{"compound": "triclinic CuFe₂(PO₄)₃", "space_group": "P1̄", "method": "r²SCAN+U", "formation enthalpy [eV atom⁻¹]": -2.01}
{"compound": "monoclinic SiSb", "space_group": "C2/m", "method": "r²SCAN+D4", "formation enthalpy [eV atom⁻¹]": 0.10}
{"compound": "cubic PdAsSe", "space_group": "P2₁3", "method": "DFT (PBEsol)", "formation enthalpy [eV atom⁻¹]": -0.39}
{"compound": "orthorhombic Sc₃Se", "space_group": "Cmcm", "method": "DFT (r2SCAN)", "formation enthalpy [eV atom⁻¹]": -0.89}
{"compound": "alpha-PbO2-type stannic oxide", "method": "DFT (r2SCAN)", "formation enthalpy [eV atom⁻¹]": -1.85, "lab value": "SnO2 (rutile, P42/mnm): formation enthalpy = -138.8 kcal/mol"}
{"compound": "monoclinic Na₃InO₃", "space_group": "P2₁/c", "method": "DFT (r2SCAN)", "formation enthalpy [eV atom⁻¹]": -1.60}
{"compound": "Li3Al2", "space_group": "R-3m", "method": "DFT (r2SCAN)", "formation enthalpy [eV atom⁻¹]": -0.19}
{"compound": "rhombohedral CaAu₆Si₂", "space_group": "R3̄m", "method": "DFT (r2SCAN)", "formation enthalpy [eV atom⁻¹]": -0.28}